An Ag substitutional on Dy in C-type Dy₂O₃ (on the 8a site with 6 O neighbours at a mean 2.28 Å) was studied in DFT-r2SCAN, where its Q_Bader(Ag), q = +2 equals 1.47 e, its Q_Bader(Ag), q = +1 equals 1.31 e, its Q_Bader(Ag), q = -1 equals 0.93 e and its Q_Bader(Ag), q = -2 equals 0.59 e.